* Ga2Se3 in I41md, +2.4% biaxial strain in the (001) plane: DFT (r2SCAN) lattice constant a 7.292 Å, lattice constant c 10.98 Å, density 4.280 g/cm³, mean distance to the nearest neighbour 2.396 Å, shortest distance from Se to its first shell of neighbours 2.379 Å, longest distance from Se to its first shell of neighbours 2.491 Å
* Hg2Cd5S6Se in Imm2, orthorhombic: hybrid DFT (HSE06) lattice constant a 4.197 Å, lattice constant b 4.197 Å, lattice constant c 41.50 Å, density 5.610 g/cm³, mean distance to the nearest neighbour 2.562 Å
* ordered Cd0.5Zn0.5Se0.5Te0.5 in R3m, rhombohedral, +0.8% biaxial strain in the (10-10) plane: DFT (r2SCAN) lattice constant a 4.318 Å, lattice constant c 21.36 Å, density 5.511 g/cm³, mean distance to the nearest neighbour 2.558 Å, shortest distance from Se to its first shell of neighbours 2.457 Å, longest distance from Se to its first shell of neighbours 2.669 Å
* InCa3O in Pm-3m, cubic, at 6 GPa: DFT (r2SCAN) lattice constant a 4.715 Å, density 3.978 g/cm³, mean distance to the nearest neighbour 2.553 Å, shortest distance from In to its first shell of neighbours 3.334 Å, longest distance from In to its first shell of neighbours 3.334 Å, change in volume -8.840 %
* 1T-HfS2 in P-3m1, trigonal, at 2 GPa: r2SCAN+D3(BJ) lattice constant a 3.591 Å, lattice constant c 5.664 Å, density 6.368 g/cm³, mean distance to the nearest neighbour 2.523 Å, shortest distance from S to its first shell of neighbours 2.523 Å, longest distance from S to its first shell of neighbours 2.523 Å [experimental value: HfS2 (CdI2 type, P-3m1) at ambient pressure: a = 3.625, c = 5.846 Å; HfS2 (hexagonal, P-3m1) at ambient pressure: density = 6.03 g/cm³ (theoretical density)]
* ordered In0.75Ga0.25S in Pm, monoclinic: DFT (PBEsol) (remark: doubtful) lattice constant a 4.420 Å
* CrV4 in I4/m, tetragonal: DFT (r2SCAN) lattice constant a 6.620 Å, lattice constant c 2.928 Å, density 6.618 g/cm³, mean distance to the nearest neighbour 2.503 Å
* plattnerite (PbO2): DFT (r2SCAN) lattice constant a 4.985 Å, lattice constant c 3.405 Å, density 9.387 g/cm³, mean distance to the nearest neighbour 2.166 Å [experimental value: a = 4.958, c = 3.388 Å (rutile), density = 9.4 g/cm³ (298 K)]